Q: What does MS-PBEl give for the (001) surface of W2Cr in Cmcm (8.7 Å film) (remark: doubtful: it includes the strain energy of another functional's geometry)?
A: The γ$_{surf}$ is 3.47 J m-2.

Task: estimate the DFT (PBEsol) result for the (100) surface plane of KNOF$_{2}$ in Pnma (slab thickness = 10.3 Å).
Answer: γ$_{surf}$ 0.17 J m-2

Task: estimate the SevenNet-0 (machine-learned potential) result for the (110) surface plane of Rh$_{2}$MoTi$_{3}$ in P4/mmm (slab thickness = 8.8 Å).
Answer: γ$_{surf}$ 1.56 J m-2

Task: estimate the DFT (PBEsol) result for the (110) surface plane of Ga$_{2}$NiRh$_{3}$ in P4/mmm (slab thickness = 4.2 Å).
Answer: γ$_{surf}$ 1.84 J m-2

Q: What does HSE06 hybrid DFT give for the (110) surface plane of PdNbZr$_{2}$ in P4/mmm (slab thickness = 4.7 Å) (remark: doubtful: it includes the strain energy of another functional's geometry)?
A: The γ$_{surf}$ is 1.73 J m-2.

Q: What does CHGNet 0.3.0 (machine-learned potential) give for the (001) surface of CoTeO3 in Pnma (10.5 Å film) (remark: not the ground state)?
A: The γ$_{surf}$ is 0.29 J m-2.

Q: What does DFT (PBEsol) give for the (010) surface of NbW4Mo in Amm2 (9.5 Å film)?
A: The γ$_{surf}$ is 4.01 J m-2.

Task: estimate the r²SCAN+rVV10 result for the (010) surface of MgNiSi in Pnma (5.9 Å film).
Answer: γ$_{surf}$ 1.67 J m-2

Q: What does HISS give for the (110) surface of Ru4PdSi5 in P4/mmm (4.1 Å film) (remark: doubtful: it includes the strain energy of another functional's geometry)?
A: The γ$_{surf}$ is 1.75 J m-2.

Task: estimate the HSE06 hybrid DFT result for the (010) surface of alpha-HGaO2 in Pnma (7.4 Å film).
Answer: γ$_{surf}$ 1.30 J m-2

Task: estimate the HSE06 hybrid DFT result for the (100) surface plane of LiSbS in P2$_{1}$/m (slab thickness = 8.8 Å) (remark: doubtful: it includes the strain energy of another functional's geometry).
Answer: γ$_{surf}$ 0.21 J m-2

Q: What does r2SCAN meta-GGA give for the (0001) surface plane of PtFe$_{3}$ in R-3m (slab thickness = 5.2 Å) (remark: doubtful: it includes the strain energy of another functional's geometry)?
A: The γ$_{surf}$ is 2.26 J m-2.

Q: What does PET-OMat-S (machine-learned potential) give for the (010) surface plane of Bi$_{2}$MnMgS$_{4}$Cl$_{2}$ in C2/m (slab thickness = 3.8 Å) (remark: not the ground state)?
A: The γ$_{surf}$ is 0.21 J m-2.

Q: What does DFT (PBEsol) give for the (10-10) surface plane of InZnSc in P-62m (slab thickness = 6.6 Å)?
A: The γ$_{surf}$ is 1.31 J m-2.

Q: What does vdW-DF-cx give for the (010) surface of Cs2OsO2F4 in C2/m (12.6 Å film) (remark: doubtful: it includes the strain energy of another functional's geometry)?
A: The γ$_{surf}$ is 0.42 J m-2.

Task: estimate the TM result for the (100) surface plane of CuCsBr$_{3}$ in I4/mmm (slab thickness = 14.6 Å) (remark: doubtful: it includes the strain energy of another functional's geometry).
Answer: γ$_{surf}$ 0.20 J m-2